Computed values

Ba2ZrMnO6 in Fm-3m by DFT-r2SCAN (remark: not the ground state; doubtful) → electron effective mass 0.50 electron masses
CdZn2SeTe2 in I-4m2, tetragonal by DFT (LDA) → electron effective mass 0.05 electron masses
ordered AlP0.4As0.4Sb0.2 in R3m, rhombohedral by HSE12 → electron effective mass 0.32 electron masses
ordered In0.2Al0.8P0.8As0.2 in Imm2, orthorhombic by HSEsol+SOC (remark: doubtful) → electron effective mass 0.37 electron masses
LaInZnSe3 in P2_1/m, monoclinic by DFT-PBEsol → electron effective mass 0.26 electron masses
Sr4SeSI4 in C2/m, monoclinic by r²SCAN+D3(BJ) (remark: doubtful) → electron effective mass 0.59 electron masses
YScIn2N4 in P21/m by DFT-r2SCAN → electron effective mass 0.18 electron masses
ScInN2 in Pmc21 by DFT (LDA) → electron effective mass 0.36 electron masses
Nb2Mo2O11 in R-3m, rhombohedral, free-standing 2D crystal, 1 layer thick by r²SCAN+D3(BJ) → electron effective mass 0.60 electron masses
PdPtF8 in Imm2, orthorhombic by HSEsol → electron effective mass 2.66 electron masses
CuSe2Cl in P21/c, sheet, 3 layers by HSE06+D3(BJ) → electron effective mass 1.12 electron masses
Hf2Ni2GaBi in I-42d, tetragonal by DFT-PBEsol → electron effective mass 0.52 electron masses